Task: estimate the PBEsol result for BaPt4Au in P-6m2.
Answer: mean atomic volume 19 Å^3/atom

Q: What does optPBE-vdW give for Ba₂SrTl₃S₃Cl₃ in Cm?
A: The mean atomic volume is 34 Å^3/atom.